diamond cubic Si (Fd-3m), N on Si's site, net spin 1 μB at charge 0 and 0 μB at charge -1 | DD-r2SCAN (remark: such barriers missed their lab check, and real ones can be far lower) | classical barrier for electron capture at charge state 0 (configuration-coordinate diagram): 0.01 eV | Marcus electron-capture barrier, q = 0: 0.00 eV | E_b (Marcus), hole capture, q = -1: 0.67 eV
monoclinic HfO2 (P2_1/c, No. 14), interstitial O (O_i), total magnetic moment 0 μB for q = +2 and 1 μB for q = +1 | r2SCAN meta-GGA (remark: one charge would lose its carrier to a band; from an extrapolated curve; such barriers missed their lab check, and real ones can be far lower) | classical barrier for electron capture at charge state +2 (configuration-coordinate diagram): 0.16 eV
4H-SiC (P6_3mc, No. 186), carbon divacancy (VC–VC), both on k sites of C, spin moment 1 μB in charge state -1 and 0 μB in charge state -2 | HSE06 hybrid DFT (remark: such barriers missed their lab check, and real ones can be far lower) | classical barrier for electron capture at charge state -1 (configuration-coordinate diagram): 0.00 eV | Marcus electron-capture barrier, q = -1: 0.00 eV
β-Si3N4, Os substituting for Si (OsSi), total magnetic moment 0 μB for q = -2 and 1 μB for q = -3 | HISS (remark: one charge is never the lowest (negative U); the spin is unsure; from an extrapolated curve; such barriers missed their lab check, and real ones can be far lower) | classical barrier for electron capture at charge state -2 (configuration-coordinate diagram): 0.46 eV
InGaZnO4 (P2/m, No. 10), N interstitial defect (N_i), cation-ordered structure, total magnetic moment 2 μB for q = +1 and 1 μB for q = 0, metastable configuration at q = +1 | DD-r2SCAN (remark: one charge is never the lowest (negative U); from an extrapolated curve; such barriers missed their lab check, and real ones can be far lower) | classical barrier for electron capture at charge state +1 (configuration-coordinate diagram): 0.00 eV | classical thermal barrier for hole capture from the 1D configuration-coordinate model, starting charge state 0: 0.29 eV
beta-Ga2O3, N substituting for O (NO), O site surrounded by 3 Ga atoms averaging 1.91 Å away, m_tot(q = +3) = 0 μB, m_tot(q = +2) = 1 μB, q = +3 not in its ground-state configuration | HISS (remark: one charge is never the lowest (negative U); a lower electronic state was found; such barriers missed their lab check, and real ones can be far lower) | classical barrier for electron capture at charge state +3 (configuration-coordinate diagram): 1.09 eV | Marcus electron-capture barrier, q = +3: 0.99 eV
α-Al2O3 (R-3c, No. 167), Ir interstitial defect (Ir_i), total magnetic moment 1 μB for q = +2 and 0 μB for q = +1 | r2SCAN meta-GGA (remark: such barriers missed their lab check, and real ones can be far lower) | classical barrier for electron capture at charge state +2 (configuration-coordinate diagram): 0.58 eV | Marcus electron-capture barrier, q = +2: 0.29 eV | classical thermal barrier for hole capture from the 1D configuration-coordinate model, starting charge state +1: 0.68 eV | E_b (Marcus), hole capture, q = +1: 0.47 eV
baddeleyite (ZrO2), Co substituting for Zr (CoZr), total magnetic moment 4 μB for q = -1 and 3 μB for q = -2 | HSE06 hybrid DFT (remark: the host also self-traps holes; from an extrapolated curve; such barriers missed their lab check, and real ones can be far lower) | classical thermal barrier for hole capture from the 1D configuration-coordinate model, starting charge state -2: 0.36 eV
alpha-quartz SiO2 (P3221), interstitial Na, net spin 0 μB at charge +1 and 1 μB at charge 0 | HISS (remark: one charge is never the lowest (negative U); one vibration describes it poorly; from an extrapolated curve; such barriers missed their lab check, and real ones can be far lower) | classical barrier for electron capture at charge state +1 (configuration-coordinate diagram): 0.64 eV | Marcus electron-capture barrier, q = +1: 0.56 eV | E_b (Marcus), hole capture, q = 0: 1.69 eV
GaN, Na substituting for Ga (NaGa), total magnetic moment 1 μB for q = -1 and 0 μB for q = -2 | DD-r2SCAN (remark: from an extrapolated curve; such barriers missed their lab check, and real ones can be far lower) | classical thermal barrier for hole capture from the 1D configuration-coordinate model, starting charge state -2: 0.62 eV